Computed values

When B in place of Si at the interface of C54-TiSi2(311) on Si(111) (1.3×10¹⁴ per cm²) is calculated with HSE06 hybrid DFT (remark: another sort of site lies lower; a nearly equal site gives another shift; the contact is strongly strained; a lone dopant may differ; an idealized interface; the same calculation in r2SCAN failed its lab check), the energy on the substitutional site in the interior of Si relative to the main interface site is 0.94 eV, the E(Si site, 3rd atomic layer of Si) − E(main interface site) is 0.18 eV, the solute energy relative to the main interface site (Si site, second atomic layer on the Si side) is 0.09 eV, the energy with respect to the main interfacial site when replacing Si in the first atomic layer of silicon is 0.00 eV and the substitutional impurity energy on the Si site in bulk C54-TiSi2, relative to the main interface site is 1.90 eV.
When Li (interstitial) at the boundary between the GaP layer and the underlying Si(001) (at a coverage of 1.69 × 10¹⁴ atoms cm⁻²) is calculated with r2SCAN meta-GGA, the relative energy of an interstitial in bulk silicon (main interface site as zero) is -0.02 eV, the energy difference, interfacial interstitial minus principal interface site is 0.00 eV and the interstitial energy in the GaP interior with respect to the main interface site is 0.36 eV.